Computed values

r2SCAN+rVV10 predicts that monolayer HfS2 supported by a polar CuBiP2S6 monolayer ((√3×√3)R30° on (1×1), polar layer strained to fit, with HfS2 on its Cu-free face and its dipole pointing away from that face) (remark: not checked against measurements) has a valence band discontinuity (Ev of HfS2 minus Ev of the polar layer) of -0.335 eV, a valence-band maximum (VBM) energy of HfS2 aligned to the vacuum beneath the polar layer of -6.409 eV, an energy of the HfS2 conduction band minimum minus that of the polar layer of -1.044 eV and an E_CBM(HfS2) − E_vac(below the polar layer) of -4.786 eV.